Formula	Symmetry	System	Method	Result
HfZrSe2S2	-	freestanding sheet	optB88-vdW	ionisation energy 5.99 eV
PtOS	P3m1, no. 156	-	vdW-DF-cx	atomic volume 13.8 Å³ per atom